First-principles data

r2SCAN+U gives Cs3CoO3(O3) [Ima2] a formation energy of -1.13 eV per atom.
r²SCAN gives KBa2IO6 [Fm-3m] a volume of 16.1 Å³ per atom.
r2SCAN+rVV10 predicts that thortveitite-type Mg2As2O7 has a bulk modulus of 120 GPa.
r²SCAN predicts that W2Ni2BeB [Pmn21] has a net magnetic moment of 0.00 μB per atom.
r2SCAN+rVV10 predicts that KAgTe [P-6m2] has a density of 4.83 g/cm³ and a cohesive energy of 2.92 eV/atom.
HSE gives NaAlS2 [P4_32_12] a calculated least direct gap of 4.54 eV.
G0W0 with spin-orbit coupling gives Th(SeO3)2 [C2/c] a calculated band gap of 6.88 eV.
r2SCAN+rVV10 predicts that Tl2Cd3Te4 [C2/c] has a net magnetic moment of 0.00 μB per atom.
GGA-PBE predicts that RbSe [P-62m] has a calculated band gap of 0.92 eV.
r2SCAN+rVV10 gives KNb2O3N [Pm] (treated as non-magnetic) a formation energy of -2.15 eV per atom.
r²SCAN gives Mo3O3Cl11 [Cm] a calculated band gap of 0.00 eV.
HSE06, on r2SCAN's cells predicts that Cs3SeS2 [P-62m] has a HSE06 gap's slope with pressure of -129.9 meV per GPa.
r2SCAN+rVV10 gives KMnO2 [P21/m] a density of 3.79 g/cm³, an energy above competing phases of 12 meV/atom and a cohesive energy of 4.54 eV/atom.
r2SCAN+rVV10 gives Cs2LiRhCl6 [P-3m1] a volume of 26.0 Å³ per atom.
r²SCAN gives BaInSn [P-6m2] a formation energy of -0.69 eV per atom.
r2SCAN+rVV10 predicts that NaCrCl3 [P2_1/c] has a volume of 21.0 Å³ per atom.
HSEsol gives NaCuS [Pnma] a volume of 20.2 Å³ per atom.
HSE gives Ba4Bi2O9 [P-3m1] a calculated least direct gap of 1.70 eV.
r²SCAN predicts that Sr4Co2Fe2O11 [Pmm2] has a largest atomic moment of 3.56 μB and a magnetisation of 0.00 T.
r2SCAN+U+rVV10 predicts that TlCoCl3 [Pnma] has a largest atomic moment of 2.64 μB, a magnetisation of 0.00 T and a lead of parallel spins over the best other order of -79.6 meV per magnetic atom.
r²SCAN gives FeWO4Cl [P4/nmm] a density of 4.73 g/cm³ and a cohesive energy of 5.52 eV/atom.
r²SCAN predicts that Na2MgPdH6 [Fm-3m] has a net magnetic moment of 0.00 μB per atom.
r²SCAN predicts that B9O [Cmcm] has a formation energy of -0.51 eV per atom.
HSE gives Te3O8 [C2] a calculated band gap of 3.17 eV.